Within r2SCAN+rVV10 shifted to the HSE06 gap, Tl2Ba2S3 (C2/m) is found to have a calculated energy difference ΔE (absorption onset minus band gap) of 0.27 eV, a direct absorption edge (α = 10 μm⁻¹) of 2.62 eV, a coefficient of direct absorption for 589 nm light of 0.00 per μm and an ideal solar conversion efficiency of a 0.5 micron thick PV cell without phonon-assisted absorption of 16.0 %. Within r²SCAN, Rh2PtCu (R3m) is found to have a n(Rh 4d) per atom summed over filled states of 8.2, a normalized first moment of the occupied Rh 4d projected density of states about EF of -2.99 eV, a n(Pt 5d) per atom summed over filled states of 9.0, a normalized first moment of the occupied Pt 5d projected density of states about EF of -3.73 eV, a n(Cu 3d) per atom summed over filled states of 9.7 and a normalized first moment of the occupied Cu 3d projected density of states about EF of -2.58 eV. GaMg2La3 (#164) was studied in r²SCAN, where its real part of the dielectric function at 633 nm equals -2.3 and its dielectric loss factor ε″ at 633 nm wavelength equals 23. Within r2SCAN+rVV10, Rb2PbHg2Te4 (C2/m) is found to have a cell volume per atom of 36 Å³/atom.